Q: What does r2SCAN give for the (100) face of WGeSi (I4mm) (9.8 Å slab)?
A: The density of states within about 0.2 eV of the Fermi level is 0.554 states/eV per atom.

Task: estimate the PBE result for the (100) face of NiLaBN (P4/nmm) (5.6 Å slab).
Answer: density of states within about 0.2 eV of the Fermi level 0.521 states/eV per atom

Task: estimate the PBE result for InLa₆Mg (Cm).
Answer: density of states within about 0.2 eV of the Fermi level 1.380 states/eV per atom

Q: What does vdW-DF-cx give for Al₄Ni₃ (C2/m)?
A: The density of states within about 0.2 eV of the Fermi level is 0.489 states/eV per atom.